When an isolated slab with 6 metal-atom layers built from bulk P21/c HfO2 in the (-111) orientation (2×1 cell, bare, doped with 2 Al for Hf and 1 O vacancy per 87 Å² cell, dopants in the outermost cation layer) is calculated with r2SCAN+rVV10 (remark: not checked against measurements), the mean effective coordination number (ECoN) of Al is 4.75, the average Al bond length is 1.874 Å, the mean Bader charge qB of aluminum is 2.50 e, the shortest Al–Al distance is 3.54 Å, the shortest Al–vacancy distance d(Al–V_O) is 2.27 Å and the bond-vector change averaged over bonds far from the dopants is 0.01 Å.